Computed values

crystal	space group	case	method	remark	result
ordered Zr0.75Ti0.25O2	P-43m, #215	-	rigid-ion Morse (force field)	-	mean atomic volume 11 Å³/atom
Fe2Pt2MnNi2	C2/m	-	PBEsol+DMFT	-	calculated energy band gap 0.0 eV
ZrTi3B2	P-1	+1.5% biaxial strain in the (100) plane	DFT-PBEsol	-	DOS within ~0.4 eV of E_F 0.796 states/eV per atom; elastic strain energy 6.144 meV atom⁻¹; average in-plane stress (tensile positive) 4.654 GPa
Ge4MnNi3Y2	P-4m2, #115	-1.6% biaxial strain in the (001) plane	DFT-PBEsol	doubtful	spin polarisation in the vicinity of the Fermi level 12.63 %; elastic strain energy 4.385 meV atom⁻¹
Li3PSe4	I-42m, #121	-	hybrid DFT (HSE06)	-	calculated energy band gap 3.0 eV
AgCu6Ni	P2/m, #10	at 5 GPa	DFT (LDA)	-	DOS within ~0.2 eV of E_F 0.351 states/eV per atom
ScGe2	Cmcm	-1.6% biaxial strain in the (001) plane	DFT (r2SCAN)	-	longest Sc–neighbour distance in the first coordination sphere 3.028 Å; (001) out-of-plane strain 0.907 %
C2N2Te4	P21/c, #14	-	HSE06+D3(BJ)	-	CBM effective mass 0.91 m_e
Hf6Pb2Rh	P-62m, #189	-	PBEsol+DMFT	-	maximum dynamically screened moment of a d shell in the paramagnetic state 0.000 μ_B; largest instantaneous d-shell magnetic moment 1.253 μ_B; mass enhancement m*/m 1.005
BaNa2GeSSe3	Cm	-	DFT (r2SCAN)	-	mean atomic volume 27 Å³/atom
CrIr6V	P4/mmm, #123	-	SevenNet-l3i5 (machine-learned potential)	-	B_0 326 GPa
AuCu2In8Ni	I4/mmm, #139	-	DFT-PBEsol	-	formation energy from the elements -0.1 eV per atom